Calculated properties

Q: What does r2SCAN+rVV10 give for the reaction Ru(tmm)(CO)3 → Ru(tmm)(CO)2* + CO* (Ru(tmm)(CO)3 = tricarbonyl(trimethylenemethane)ruthenium) at a full inhibitor layer of C6H6 (bound by C6H6 → C6H6*; 2.5 per nm²) on clean (0001) facet of Ru (1.57 nm² supercell) (remark: includes a rearrangement of the surface; the inhibitors move aside, over an unknown barrier)?
A: The Bader net atomic charge of the reacting C at the saddle point is 0.56 e.